Calculations on tetragonal Ti4N5(0 0 1) (No. 87) with RPBE yield a RPBE-calculated adsorption energy E_ads for H2O of -0.41 eV.